Y3Ni2Ga7 in Cmmm
functional: r2SCAN
resistivity rise at 300 K: 0.35 % per K
resistivity at 77 K: 5.8 μΩ cm
resistivity of 8nm wire along best of three axes at 300 K: 33 μΩ cm
current weighted mean free path at 300 K: 5.4 nm
Drude lifetime at 300 K: 8.5 fs
electronic thermal conductivity by Wiedemann Franz at 300 K: 23 W/(m K)

Rh2CuB in Cmcm
functional: r2SCAN
resistivity rise at 300 K: 0.38 % per K
resistivity at 77 K: 1.9 μΩ cm
resistivity of 8nm wire along best of three axes at 300 K: 16 μΩ cm
current weighted mean free path at 300 K: 8.0 nm
Drude lifetime at 300 K: 17 fs
electronic thermal conductivity by Wiedemann Franz at 300 K: 55 W/(m K)

Hf-Al compound Hf4Al3 in P6/mmm
functional: PBEsol+SOC
resistivity rise at 300 K: 0.36 % per K
resistivity at 77 K: 3.9 μΩ cm
resistivity of 8nm wire along best of three axes at 300 K: 20 μΩ cm
current weighted mean free path at 300 K: 9.6 nm
Drude lifetime at 300 K: 17 fs
electronic thermal conductivity by Wiedemann Franz at 300 K: 31 W/(m K)

Mg-Pd-Bi compound MgPd6Bi in P4/mmm
functional: r2SCAN
resistivity rise at 300 K: 0.35 % per K
resistivity at 77 K: 3.8 μΩ cm
resistivity of 8nm wire along best of three axes at 300 K: 36 μΩ cm
current weighted mean free path at 300 K: 12 nm
Drude lifetime at 300 K: 16 fs
electronic thermal conductivity by Wiedemann Franz at 300 K: 39 W/(m K)